thermal ALD of Ru on Ru(0001) from Ru(CO)5, then O3, then H2, doses: 10 Pa for 2 s then 100 Pa for 10 s then 100 Pa for 10 s, with 5 s purges by a mean-field microkinetic model on r²SCAN+rVV10//rev-vdW-DF2 (worse than guessing on published processes) (remark: this model missed its lab check; the model has no sink for the precursor's carbon, so any that stays limits growth; self-limited growth) → net Ru growth per cycle (100 °C) 4.3 atoms/nm²